Computed values

Formula  System  Theory  Remark  Result
interstitial O near the interface of Al2O3 on cation-terminated In0.5Ga0.5As(001)  0.7 Å into the In0.5Ga0.5As from interface 2, the lower cation-terminated (001) face of In0.5Ga0.5As against Al2O3, bonded to 1 As + 1 In at charge +2, bonded to 1 Al + 1 Ga + 1 In at charge -2  HSE06  one site in one model; one charge is only metastable; this method missed its lab check; includes rebonding  vertical transition level relative to the valence band maximum of In0.5Ga0.5As, q = +1 → 0 0.55 eV; structural relaxation energy after vertical charging, q = +1 to q = 0 1.00 eV; mass-weighted displacement ΔQ between charge states +1 and 0 14.1 amu^½ Å
interstitial H near the interface of pseudomorphic In0.5Ga0.5As on InP(001)  1.1 Å into the InP from interface 1, bonded to 1 P at charge +1, bonded to 2 In at charge -1  HSE06  one site in one model; a metastable level; this method missed its lab check; includes rebonding  vertical transition level relative to the valence band maximum of In0.5Ga0.5As, q = 0 → -1 1.38 eV; structural relaxation energy after vertical charging, q = 0 to q = -1 0.87 eV; mass-weighted displacement ΔQ between charge states 0 and -1 9.2 amu^½ Å